{"formula": "TiHf2NbO8", "sg": "Pmm2", "xc": "v2-sregTM", "density of states N(E) averaged over approximately EF ± 0.4 eV [states/eV per atom]": 0.156}
{"formula": "Hf2Ir5Pt", "sg": "Pbam", "xc": "HSE06 hybrid DFT", "density of states N(E) averaged over approximately EF ± 0.4 eV [states/eV per atom]": 0.360}
{"formula": "ZrCr2Al4", "sg": "I4/mmm", "case": "neutral Zr-on-Al antisite defect, 28-atom supercell", "xc": "HSEsol", "density of states N(E) averaged over approximately EF ± 0.4 eV [states/eV per atom]": 0.432}
{"formula": "ZrNb2Si2C5", "sg": "P3m1", "case": "P at the Si position (site 2 of 2), 1-in-8 replacement", "xc": "r²SCAN+SOC", "density of states N(E) averaged over approximately EF ± 0.4 eV [states/eV per atom]": 0.290}
{"formula": "Pd7AuAl8", "sg": "Cm", "xc": "r2SCAN meta-GGA", "density of states N(E) averaged over approximately EF ± 0.4 eV [states/eV per atom]": 0.355}
{"formula": "Ti2CoNiSi2", "sg": "Pmc21", "case": "neutral Ni vacancy, 24-atom supercell", "xc": "HSE06 hybrid DFT", "remark": "doubtful: the average over energy may be far from the value at the Fermi level itself, and can even change the other way", "density of states N(E) averaged over approximately EF ± 0.4 eV [states/eV per atom]": 0.463}
{"formula": "InGa2AlAs4", "sg": "C2/m", "case": "neutral In vacancy, 32-atom supercell", "xc": "DFT-LDA", "density of states N(E) averaged over approximately EF ± 0.4 eV [states/eV per atom]": 0.433}
{"formula": "Ca20PbSb11", "sg": "Amm2", "xc": "r²SCAN+rVV10", "density of states N(E) averaged over approximately EF ± 0.4 eV [states/eV per atom]": 0.253}
{"formula": "CaFePN", "sg": "P4/nmm", "xc": "r2SCAN meta-GGA", "density of states N(E) averaged over approximately EF ± 0.4 eV [states/eV per atom]": 0.342}
{"formula": "Sr3Pd7In2", "sg": "C2/m", "case": "neutral In vacancy, 36-atom supercell", "xc": "HSE06 hybrid DFT", "density of states N(E) averaged over approximately EF ± 0.4 eV [states/eV per atom]": 0.320}
{"formula": "Ta2NbWS8", "sg": "P3m1", "xc": "r²SCAN+rVV10", "density of states N(E) averaged over approximately EF ± 0.4 eV [states/eV per atom]": 0.490}
{"formula": "MgY4Ga3", "sg": "P4/mmm", "case": "neutral Y-on-Ga antisite defect (site 1 of 3), 32-atom supercell", "xc": "r2SCAN meta-GGA", "density of states N(E) averaged over approximately EF ± 0.4 eV [states/eV per atom]": 0.747}
{"formula": "Ti2SnS6", "sg": "P-31m", "case": "In at the Ti position, 1-in-6 replacement", "xc": "rev-vdW-DF2", "density of states N(E) averaged over approximately EF ± 0.4 eV [states/eV per atom]": 0.326}
{"formula": "Hf3GeN2", "sg": "P63/mmc", "case": "Sb at the Ge position, 16.7% Sb substitution", "xc": "BEEF-vdW", "density of states N(E) averaged over approximately EF ± 0.4 eV [states/eV per atom]": 0.316}
{"formula": "NbIr7", "sg": "Fm-3m", "xc": "HSE06 hybrid DFT", "density of states N(E) averaged over approximately EF ± 0.4 eV [states/eV per atom]": 0.551}
{"formula": "W3Mo3Al2", "sg": "R32", "xc": "DFT (PBEsol)", "density of states N(E) averaged over approximately EF ± 0.4 eV [states/eV per atom]": 0.399}
{"formula": "Sc5Bi4Te", "sg": "I4/m", "xc": "DFT (PBEsol)", "density of states N(E) averaged over approximately EF ± 0.4 eV [states/eV per atom]": 0.361}
{"formula": "Ba3Pt7Cu2", "sg": "R-3m", "case": "neutral Cu vacancy, 36-atom cell", "xc": "r²SCAN+SOC", "density of states N(E) averaged over approximately EF ± 0.4 eV [states/eV per atom]": 0.433}
{"formula": "Ca2Pd3Zn", "sg": "R-3m", "xc": "rMS-RPBEl", "density of states N(E) averaged over approximately EF ± 0.4 eV [states/eV per atom]": 0.349}
{"formula": "SnGe11", "sg": "C222", "case": "Pb at the Sn position, 1-in-4 replacement", "xc": "GFN1-xTB (tight binding)", "density of states N(E) averaged over approximately EF ± 0.4 eV [states/eV per atom]": 0.073}
{"formula": "Mg2Cr2Fe4B7C", "sg": "C2/m", "case": "widely separated impurity pair", "xc": "r2SCAN meta-GGA", "remark": "doubtful: the cells may be in different spin or electronic states, so their differences needn't come from the stated change", "density of states N(E) averaged over approximately EF ± 0.4 eV [states/eV per atom]": 0.443, "electron spin polarization in an energy window around EF [%]": 1.41, "net spin magnetization integrated over the cell [Bohr magnetons]": 17.41}
{"formula": "Pt7Cu", "sg": "Fm-3m", "xc": "HSE12", "density of states N(E) averaged over approximately EF ± 0.4 eV [states/eV per atom]": 0.766}
{"formula": "Ta5Nb2MoC8", "sg": "Pm", "xc": "DFT (PBEsol)", "density of states N(E) averaged over approximately EF ± 0.4 eV [states/eV per atom]": 0.693, "highest Γ-point phonon frequency of the simulation cell [1/cm]": 707.0, "mixing energy relative to Ta3NbC4 and NbMo3C4 in the Fmm2 structure [meV/atom]": 2.423}
{"formula": "Sr2TiOsO6", "sg": "Fm-3m", "case": "neutral Sr vacancy, 40-atom supercell", "xc": "HSE03", "remark": "doubtful: the run may have ended in a false, metastable or unconverged electronic or spin state", "density of states N(E) averaged over approximately EF ± 0.4 eV [states/eV per atom]": 0.430}